First-principles data

| Compound | Theory | Shortest bond from adsorbate B to surface Ir [Å] | F-B bond length within the adsorbate [Å] |
|---|---|---|---|
| BF2 on Ir(111) | rev-vdW-DF2 | 2.07 | 1.34 |